{"compound": "atomic I on Me-amd-precovered (2.5 nm⁻²) Ir(111)", "system": "1.61 nm² cell, Me-amd: N,N'-dimethylacetamidinate", "method": "r²SCAN+rVV10//rev-vdW-DF2", "remark": "the same calculation in rev-vdW-DF2 missed its lab check on clean surfaces", "adsorbate binding energy (negative = attractive) [eV]": -3.17}
{"compound": "CH3CH(CH3)OH adsorbed on Mo(110) precovered with 4.5 N(CH3)2 per nm²", "system": "1.12 nm² cell", "method": "r²SCAN+rVV10//rev-vdW-DF2", "remark": "the same calculation in rev-vdW-DF2 missed its lab check on clean surfaces", "adsorbate binding energy (negative = attractive) [eV]": -0.37}